{"formula": "rock-salt AgCl", "sg": "No. 225", "case": "+0.8% uniaxial strain along [111]", "experiment": "unstrained AgCl (Fm-3m): static permittivity 11.2 (293 K, at 10 kHz)", "xc": "r²SCAN", "low-frequency dielectric constant": 11.0}
{"formula": "GeO4Zr", "sg": "No. 65", "xc": "GGA-PBEsol", "low-frequency dielectric constant": 24.4}
{"formula": "Al3BN4", "sg": "No. 215", "case": "+1% biaxial strain in the (110) plane", "xc": "r²SCAN+D4", "low-frequency dielectric constant": 9.9}
{"formula": "hexagonal La2O3", "sg": "No. 164", "case": "+1.5% uniaxial strain along [11-20]", "experiment": "unstrained La2O3 (P-3m1): static permittivity 30 (approximate value)", "xc": "GGA-PBEsol", "low-frequency dielectric constant": 27.1}
{"formula": "Lu2BiAsO8", "sg": "C2", "case": "+2.4% biaxial strain in the (001) plane", "xc": "r²SCAN", "remark": "doubtful: the cells may differ in a second way, such as a distortion that only some of them made, so their differences needn't come from the stated change", "low-frequency dielectric constant": 16.8}
{"formula": "CdIn2O6Si", "sg": "No. 146", "xc": "GGA-PBEsol", "low-frequency dielectric constant": 14.7}
{"formula": "perovskite CaO3Sn", "experiment": "static permittivity 14 (perovskite, ceramic, 293 K, at 1 MHz)", "xc": "r²SCAN", "low-frequency dielectric constant": 16.2}
{"formula": "Al3As4B", "sg": "No. 25", "xc": "GGA-PBEsol", "remark": "doubtful", "low-frequency dielectric constant": 12.3}
{"formula": "Br6GeNa2Sr", "sg": "No. 146", "xc": "GGA-PBEsol", "low-frequency dielectric constant": 11.1}
{"formula": "AsCaCdPSr", "sg": "No. 36", "xc": "GGA-PBEsol", "remark": "doubtful", "low-frequency dielectric constant": 19.0}
{"formula": "BiYF6", "sg": "Fm-3m", "xc": "r²SCAN+D3(BJ)-ATM", "low-frequency dielectric constant": 7.4}
{"formula": "Ge2InO7Sc", "sg": "No. 5", "xc": "r²SCAN", "low-frequency dielectric constant": 13.5}
{"formula": "double perovskite AlO6Sr2Ta", "experiment": "static permittivity 11.78 (cubic, ordered)", "xc": "r²SCAN", "low-frequency dielectric constant": 23.2}
{"formula": "Cd2S3SeZn2", "sg": "No. 6", "xc": "r²SCAN", "low-frequency dielectric constant": 9.1}
{"formula": "Ba2GeS4", "sg": "Ama2", "xc": "GGA-PBEsol", "low-frequency dielectric constant": 11.6}
{"formula": "AgAlO4Si", "sg": "No. 82", "xc": "GGA-PBEsol", "low-frequency dielectric constant": 6.6}